## near-interfacial C DB (three back bonds to Si) with added F in a stack of SiO<sub>2</sub> on (11-20)-face 4H-SiC, Δz = 0.9 Å into 4H-SiC from interface 2
r2SCAN results
remark: one site in one model; a lower structure may be missing; the passivant doesn't stay bonded at the defect; the defect moves or rebonds away from this site; its depth differs with its charge; the same calculation in HSE06 missed its lab check
trap energy E<sub>T</sub> − E<sub>V</sub> for the 0/-1 transition, with E<sub>V</sub> of 4H-SiC: 1.14 eV